amorphous HfO2 with 6.7 OH groups/nm², Cl atom (bonded to Hf of the surface) of reacted SiH3Cl (split into SiH3 (on O) and Cl (on Hf)), surface concentration Γ = 0.84 nm⁻² / r2SCAN ΔSCF on r2SCAN+rVV10 geometries (remark: its lab check passed, but had no case like this; one small patch, and a learned potential made the glass; other products may be lower) / binding energy Eb of the chlorine 2p3/2 level with respect to the vacuum level of the surface without adsorbates (calibrated to one measured line) 202.79 eV